{"formula": "SrCdO2", "sg": "#152", "xc": "r2SCAN+D4", "formation energy [eV/atom]": -2.04}
{"formula": "Hf2RhPt3", "sg": "#99", "case": "cell parameters taken from Hf2RhAu3", "xc": "r²SCAN", "lowest optical phonon at the zone centre (negative if imaginary) [cm⁻¹]": 49.66}
{"formula": "Ba3ZnN2O", "sg": "P4/mmm", "xc": "r²SCAN", "theoretical smallest direct gap [eV]": 0.682}
{"formula": "MoPt5", "sg": "Cmmm", "xc": "EAM (force field)", "remark": "without LO-TO splitting", "highest zone-center phonon frequency [cm-1]": 177}